Calculated properties

According to r2SCAN+rVV10, the (010) surface of P4Se4 (P21/c) has a γ_surf of 0.18 J/m^2.
At the DFT (r2SCAN) level, the (201) surface of YNi2Si (Pnma) (no spin) shows a γ_surf of 1.63 J/m^2.
According to r2SCAN+rVV10, Cu₂ZnSiTe₂Se₂(010) surface (Fmm2) has a γ_surf of 0.64 J/m^2.
According to r2SCAN+rVV10, SnBi₂Se(0001) surface (R-3m) has a γ_surf of 0.41 J/m^2.
At the DFT (r2SCAN) level, the (001) surface of Pt4Si (P4/nmm) shows a γ_surf of 1.84 J/m^2.
According to DFT (r2SCAN), the (10-10) surface of BaSr2In6O12 (P-6) has a γ_surf of 1.12 J/m^2.
According to DFT (r2SCAN), Sc₄TiN₅(001) surface (I4/mmm) has a γ_surf of 1.34 J/m^2.
At the DFT (r2SCAN) level, ZrGe₂O₆(10-11) surface (P-31m) shows a γ_surf of 1.26 J/m^2.
According to DFT (r2SCAN), Ti₃O(11-24) surface (P-31c) has a γ_surf of 2.21 J/m^2.
At the r2SCAN+rVV10 level, Cu₄ZrTe₄(100) surface (P-43m) shows a γ_surf of 0.47 J/m^2.
According to r2SCAN+rVV10, Pb₃GeTe₄(211) surface (P4/mmm) (remark: perhaps lowered by a distortion) has a γ_surf of 0.35 J/m^2.
At the r2SCAN+U level, BaMn(PO₄)F₂(010) surface (P2₁/c) shows a γ_surf of 0.74 J/m^2.
According to DFT (r2SCAN), SiTe(0001) surface (R3m) has a γ_surf of 0.20 J/m^2.
According to DFT (r2SCAN), Cu₈Ge(411) surface (I4/mmm) has a γ_surf of 1.49 J/m^2.
At the DFT (r2SCAN) level, Zn₈Ge₄Si₄BiP₁₅(02-1) surface (P1) (remark: may be polar) shows a γ_surf of 0.94 J/m^2.
At the DFT (r2SCAN) level, NiRh₃Zn₄(103) surface (P4/mmm) (no spin) shows a γ_surf of 1.99 J/m^2.